First-principles data

| Compound | Symmetry | Functional | Result |
|---|---|---|---|
| Al3C3Hf2Nb4 | C2/c | r2SCAN | number of 5d electrons per hafnium atom in filled states 3.0; centre of gravity of the occupied Hf 5d states with respect to the Fermi energy -2.87 eV; number of 4d electrons per niobium atom in filled states 4.1; centre of gravity of the occupied Nb 4d states with respect to the Fermi energy -3.06 eV; number of 3p electrons per aluminum atom in filled states 2.2; centre of gravity of the occupied Al 3p states with respect to the Fermi energy -2.84 eV |
| NaSrVO4 | P21/c | r2SCAN | number of 3d electrons per vanadium atom in filled states 3.0; band center ε_3d − E_VBM of occupied V states -2.79 eV; number of 2p electrons per oxygen atom in filled states 5.0; band center ε_2p − E_VBM of occupied O states -1.69 eV |
| In3IrSc3Si2 | P-62m | r2SCAN | number of 3d electrons per scandium atom in filled states 1.9; centre of gravity of the occupied Sc 3d states with respect to the Fermi energy -2.26 eV; number of 5d electrons per iridium atom in filled states 8.1; centre of gravity of the occupied Ir 5d states with respect to the Fermi energy -2.99 eV; number of 5s electrons per indium atom in filled states 1.0; centre of gravity of the occupied In 5s states with respect to the Fermi energy -7.01 eV |
| TlCeTe2 | R-3m | r2SCAN+rVV10 | number of 6s electrons per thallium atom in filled states 1.9; band center ε_6s − E_VBM of occupied Tl states -4.94 eV; number of 6p electrons per thallium atom in filled states 1.0; number of 5d electrons per cerium atom in filled states 1.8; number of 4f electrons per cerium atom in filled states 1.2; band center ε_4f − E_VBM of occupied Ce states -0.14 eV |
| Ba6BiPt3 | P21/m | r2SCAN | number of 6p electrons per bismuth atom in filled states 4.8; centre of gravity of the occupied Bi 6p states with respect to the Fermi energy -1.53 eV |
| RbKAgAs | Ama2 | r2SCAN+rVV10 | number of 4s electrons per arsenic atom in filled states 1.8; band center ε_4s − E_VBM of occupied As states -9.47 eV; number of 4p electrons per arsenic atom in filled states 4.6; band center ε_4p − E_VBM of occupied As states -0.97 eV |
| La2Pd2Sb | P4/mbm | r2SCAN | number of 5d electrons per lanthanum atom in filled states 2.0; centre of gravity of the occupied La 5d states with respect to the Fermi energy -2.55 eV; number of 4f electrons per lanthanum atom in filled states 0.2; centre of gravity of the occupied La 4f states with respect to the Fermi energy -2.02 eV; number of 4d electrons per palladium atom in filled states 9.3; centre of gravity of the occupied Pd 4d states with respect to the Fermi energy -3.34 eV |
| ErLi3Se6Tb2 | C2/m | r2SCAN | number of 5d electrons per terbium atom in filled states 1.8; number of 5d electrons per erbium atom in filled states 1.8; number of 4p electrons per selenium atom in filled states 4.9; band center ε_4p − E_VBM of occupied Se states -1.88 eV |
| CsTaNiS3 | P21/m | r2SCAN | number of 5p electrons per cesium atom in filled states 6.0; centre of gravity of the occupied Cs 5p states with respect to the Fermi energy -9.92 eV; number of 3d electrons per nickel atom in filled states 8.8; centre of gravity of the occupied Ni 3d states with respect to the Fermi energy -2.15 eV; number of 5d electrons per tantalum atom in filled states 3.8; number of 3p electrons per sulfur atom in filled states 4.7 |
| BiCl6Yb | C2 | r2SCAN+rVV10 | number of 5d electrons per ytterbium atom in filled states 1.9; number of 4f electrons per ytterbium atom in filled states 13.1; band center ε_4f − E_VBM of occupied Yb states -1.85 eV; number of 6s electrons per bismuth atom in filled states 2.0; band center ε_6s − E_VBM of occupied Bi states -8.46 eV; number of 6p electrons per bismuth atom in filled states 1.8 |
| Ni20P6Sc3 | Fm-3m | r2SCAN | number of 3d electrons per scandium atom in filled states 1.9; centre of gravity of the occupied Sc 3d states with respect to the Fermi energy -2.72 eV; number of 3d electrons per nickel atom in filled states 8.9; centre of gravity of the occupied Ni 3d states with respect to the Fermi energy -2.40 eV; number of 3p electrons per phosphorus atom in filled states 3.8; centre of gravity of the occupied P 3p states with respect to the Fermi energy -6.25 eV |
| Cs3Tl2AgBr9 | P-3m1 | r2SCAN+rVV10 | number of 5p electrons per cesium atom in filled states 6.0; centre of gravity of the occupied Cs 5p states with respect to the Fermi energy -7.88 eV; number of 6s electrons per thallium atom in filled states 1.4; centre of gravity of the occupied Tl 6s states with respect to the Fermi energy -5.81 eV; number of 6p electrons per thallium atom in filled states 1.3; number of 4d electrons per silver atom in filled states 9.8 |
| La5Mg4Zn4 | I4/m | r2SCAN | number of 5d electrons per lanthanum atom in filled states 2.6; centre of gravity of the occupied La 5d states with respect to the Fermi energy -1.18 eV; number of 4f electrons per lanthanum atom in filled states 0.1; centre of gravity of the occupied La 4f states with respect to the Fermi energy -0.75 eV; number of 3d electrons per zinc atom in filled states 9.9; centre of gravity of the occupied Zn 3d states with respect to the Fermi energy -7.11 eV |
| As2CuRhSr | I-4m2 | r2SCAN | number of 4p electrons per arsenic atom in filled states 4.0; centre of gravity of the occupied As 4p states with respect to the Fermi energy -3.77 eV |
| Br6CdPaTl | P-31c | r2SCAN+rVV10 | number of 5f electrons per protactinium atom in filled states 1.9; band center ε_5f − E_VBM of occupied Pa states -1.51 eV; number of 4p electrons per bromine atom in filled states 5.3; band center ε_4p − E_VBM of occupied Br states -4.14 eV |
| Ca2PdZn4Ga3 | P-4m2 | r2SCAN | number of 4p electrons per gallium atom in filled states 3.3; centre of gravity of the occupied Ga 4p states with respect to the Fermi energy -2.52 eV |
| (O2)Sb(Cl2)F6 | P-1 | r2SCAN+rVV10 | number of 2p electrons per oxygen atom in filled states 3.5; band center ε_2p − E_VBM of occupied O states -6.07 eV; number of 2p electrons per fluorine atom in filled states 5.6; band center ε_2p − E_VBM of occupied F states -2.53 eV |
| C14H13Cl2NO4 | P-1 | r2SCAN+rVV10 | number of 2p electrons per carbon atom in filled states 2.6; band center ε_2p − E_VBM of occupied C states -4.70 eV; number of 1s electrons per hydrogen atom in filled states 0.7; band center ε_1s − E_VBM of occupied H states -5.51 eV; number of 2p electrons per oxygen atom in filled states 4.5; band center ε_2p − E_VBM of occupied O states -3.45 eV |
| MnMoTaTi | F-43m | r2SCAN | number of 3d electrons per manganese atom in filled states 5.7; centre of gravity of the occupied Mn 3d states with respect to the Fermi energy -2.24 eV |
| Ba3F12In2 | P4/mbm | r2SCAN | number of 5p electrons per barium atom in filled states 5.9; band center ε_5p − E_VBM of occupied Ba states -8.48 eV; number of 5s electrons per indium atom in filled states 0.4; band center ε_5s − E_VBM of occupied In states -4.20 eV; number of 5p electrons per indium atom in filled states 0.5; band center ε_5p − E_VBM of occupied In states -2.70 eV |
| Ti3Te | P21/m | r2SCAN | number of 3d electrons per titanium atom in filled states 3.0; centre of gravity of the occupied Ti 3d states with respect to the Fermi energy -1.32 eV; number of 5s electrons per tellurium atom in filled states 1.7; centre of gravity of the occupied Te 5s states with respect to the Fermi energy -13.05 eV; number of 5p electrons per tellurium atom in filled states 4.4; centre of gravity of the occupied Te 5p states with respect to the Fermi energy -4.94 eV |
| HfIr5Y4 | P4/mmm | r2SCAN | number of 4d electrons per yttrium atom in filled states 2.1; centre of gravity of the occupied Y 4d states with respect to the Fermi energy -2.85 eV; number of 5d electrons per hafnium atom in filled states 2.9; centre of gravity of the occupied Hf 5d states with respect to the Fermi energy -3.70 eV; number of 5d electrons per iridium atom in filled states 8.1; centre of gravity of the occupied Ir 5d states with respect to the Fermi energy -2.72 eV |
| Ca3O6Te | R-3 | r2SCAN | number of 5s electrons per tellurium atom in filled states 0.6; band center ε_5s − E_VBM of occupied Te states -8.53 eV; number of 5p electrons per tellurium atom in filled states 1.2; band center ε_5p − E_VBM of occupied Te states -4.65 eV; number of 2p electrons per oxygen atom in filled states 5.2; band center ε_2p − E_VBM of occupied O states -1.70 eV |
| CsMnAs | P4/nmm | r2SCAN+rVV10 | number of 5p electrons per cesium atom in filled states 5.9; band center ε_5p − E_VBM of occupied Cs states -9.91 eV; number of 3d electrons per manganese atom in filled states 5.5; band center ε_3d − E_VBM of occupied Mn states -2.90 eV; number of 4s electrons per arsenic atom in filled states 1.7; band center ε_4s − E_VBM of occupied As states -10.33 eV |